Simulation summary

Mo(110) + 0.5 ML O (3-fold hollow, 2×1), one impact of a neutral 50 eV Ar atom, incident along the normal, on a line that passes 0.97 Å from Mo 0.1 Å below the top and 1.70 Å from Mo at the top, slab at 0 K; PBEsol molecular dynamics (remark: not checked against measurements; one trajectory, not a mean); kinetic energy of the reflected Ar: 3.52 eV; share of its energy that the reflected Ar keeps: 7.0 %